DFT results

[r2SCAN+rVV10] H-terminated Si(111) with one H per top-layer Si atom, etch step (*Si)3SiH + HF(g) + H2O(g) → (*Si)3SiF + H2(g) + H2O(g) (HF replacing H, with H2O as the proton's relay), 1.15 nm² cell: change in zero-point energy from the adsorbed state to the transition state = -0.04 eV, ZPE correction to ETS (referenced to separated reactants) = 0.11 eV, zero-point energy correction to the co-adsorption energy of the reactant pair before reaction = 0.15 eV, reaction ZPE change, ΔZPE_rxn (separated products minus separated reactants) = -0.12 eV
[r2SCAN+rVV10] hydroxylated α-cristobalite SiO2(101) (4.9 OH/nm², single silanols), etch step (*O)Si(OH)3 + H3PO4(g) → *OH + Si(OH)3(OPO(OH)2)(g) (H3PO4 breaking the last Si-O back bond; once the site has reacted with 2 H2O), 1.63 nm² cell: vibrational zero-point correction to ΔE‡ with respect to the pre-reaction adsorption complex = -0.02 eV, zero-point vibrational energy (ZPVE) contribution to the transition state energy relative to isolated reactants = 0.05 eV, ΔZPE_ads (before reaction) = 0.06 eV, zero-point correction ΔE_ZPE to the energy of reaction from isolated reactants to isolated products = -0.02 eV